First-principles data

When rhombohedral NiMn₂Cr₃O₈ (space group R3̄m) is calculated with r2SCAN (remark: the magnetic order is undecided), the magnetic moment is 0.29 μB per atom.
In the lab, Mn0.5Cr0.5O2 (alloy, orthorhombically distorted rutile, CaCl2 type, Pnnm) shows a saturation moment per atom of 0.107 μB. When triclinic manganese chromate (space group P1̄) is calculated with r2SCAN+U (remark: the magnetic order is undecided), the magnetic moment is 0.83 μB per atom.
We ran r2SCAN on trigonal KRu₂Cl₆ (space group P3̄1m) and found that its magnetic moment is 0.11 μB per atom.
When FeRuTe4 (space group P21/c) is calculated with r2SCAN, the magnetic moment is 0.00 μB per atom.
We ran PBE on Sr2NI (space group R-3m) and found that its magnetic moment is 0.00 μB per atom.
When cubic UPt₄Hg (space group F4̄3m) is calculated with PBE, the magnetic moment is 0.00 μB per atom.
When orthorhombic tin monoxide (space group Pbcm) is calculated with PBE, the magnetic moment is 0.00 μB per atom.
When orthorhombic K₂AgSb (space group Cmcm) is calculated with HSEsol, the magnetic moment is 0.00 μB per atom.
We ran PBE on tetragonal SrTiN₂ (space group P4/nmm) and found that its magnetic moment is 0.00 μB per atom.
When trigonal La₂UN₂ (space group P3̄m1) is calculated with HSE06, the magnetic moment is 0.02 μB per atom.
We ran PBE on rhombohedral CrSiS₃ (space group R3̄) and found that its magnetic moment is 0.00 μB per atom.
When cubic Ta₃Mn₂SiC (space group Fd3̄m) is calculated with r2SCAN (remark: the magnetic order is undecided), the magnetic moment is 0.41 μB per atom.